Calculated properties

| Compound | Case | Method | Remark | Binding energy (positive if bound) relative to 2 separate atoms of interstitial H 5.2 Å into the β-Ga2O3 (Fermi level at the VBM of β-Ga2O3) [eV] |
|---|---|---|---|---|
| complex of one oxygen vacancy and 2 hydrogen atoms near the interface of amorphous SiO2 with the β-Ga2O3(-201) substrate | 1.0 Å deep, β-Ga2O3 side of interface 1 | r²SCAN | one site in one model; the passivant doesn't stay bonded at the defect; a nearby site is lower; a lower state of another sort isn't counted; includes a wider rearrangement of the stack; its depth differs with its charge; not checked against measurements | 0.04 |